- electron-impact production of Br⁺ from gaseous TeBr with neutral Te and 2 free electrons in the final state: r²SCAN-D4//ωB97X-D3(BJ) (remark: not checked against measurements) thermochemical threshold energy at 0 K 14.15 eV
- β-Ga2O3 (C2/m), vacancy of Ga, on the Ga site with 4 O neighbours at a mean 1.84 Å, net spin 2 μB at charge -1 and 1 μB at charge -2, in a metastable form at charge -1: HISS (remark: one charge is never the lowest (negative U); such values missed their lab check) relaxation energy (charge -1, from the geometry of charge -2) 1.43 eV, Huang Rhys factor (charge -1, from the geometry of charge -2) 35, effective phonon energy (charge -1, along the -1/-2 configuration coordinate) 36 meV, relaxation energy (charge -2, from the geometry of charge -1) 1.53 eV, Huang Rhys factor (charge -2, from the geometry of charge -1) 34, effective phonon energy (charge -2, along the -1/-2 configuration coordinate) 40 meV
- MeSO3H adsorbed on α-cristobalite SiO2(101) with 4.9 single silanols per nm², coverage 0.61 per nm², intact: ωB97M-V//r²SCAN+rVV10 (remark: the same calculation in r2SCAN+rVV10 missed its lab check) adsorption energy (negative if bound) -0.97 eV
- NiSi (Pnma), free-standing 1.07 nm diameter [001] nanowire, 42 atoms per repeat, as Ni21Si21, 300 K, current along the wire: RPBE on rescaled r²SCAN geometries (remark: not checked against measurements; partly reconstructed from the ideal cut) ballistic conductance 3.74 G₀, ballistic conductance per cross-sectional area 0.313 ×10¹⁵ S/m², ratio to the bulk's ballistic conductance per area 0.639, ratio to the bulk's conductivity (at the same constant relaxation time) 0.192
- amorphous Ga-Zn-O with Ga:Zn = 1:2, Ga atom (neighbours O at 1.82, 1.86 and 1.99 Å; nearest metal Zn at 3.02 Å; 1.7 Å from the defect) with the most spin in its sphere at an O vacancy (charge +1; the missing O was bonded to 1 Ga and 2 Zn; nearest metals Ga at 1.7 Å, Zn at 2.0 Å, Zn at 2.3 Å, Ga at 3.2 Å and Ga at 3.5 Å): LAK on r²SCAN geometries (remark: a learned potential made the glass; this form is never the stable one in HSE06) net s spin on the atom (in its PAW sphere) 0.094 electrons, net p spin on the atom (in its PAW sphere) 0.090 electrons, net d spin on the atom (in its PAW sphere) 0.004 electrons
- wurtzite GaN (P63mc), interstitial O, charge -1, spin 1/2, about Cs symmetry, nucleus: O with 3 Ga at 1.80 to 2.11 Å, part of the defect, 2.1 Å from the atom with the most spin: PBEsol on HSE06 geometries (remark: this charge is never the stable one; the sign means little, as η is near 1) quadrupole coupling eQVzz/h of ¹⁷O 2.67 MHz
- freestanding Hf0.5Zr0.5O2 membrane with (001) faces and 6 cation layers, derived from the antipolar orthorhombic Pbca polymorph, hkl relative to a 10.0 Å × 5.2 Å × 5.1 Å cell, alternating Hf and Zr cation planes, each surface covered with 2 H2O per 53 Å² cell: one-shot HSE06 on r²SCAN+rVV10 orbitals and geometries (remark: not checked against measurements) energy relative to the bulk monoclinic (P21/c) phase and free H2O at 0 K 173.3 meV per cation, energy of the crystal that it was cut from relative to the bulk monoclinic (P21/c) phase 55.1 meV per cation
- NiCl2(10-14) surface, reaction Ni(Me2amd)* + Cl* → Ni vacancy + NiCl(Me2amd)(g) (Me2amd = N,N'-dimethylacetamidinate) at a top Ni atom (originally bonded to 5 Cl), 1.44 nm² surface cell: r²SCAN+rVV10 (remark: not checked against measurements) desorption energy of the etch product 3.43 eV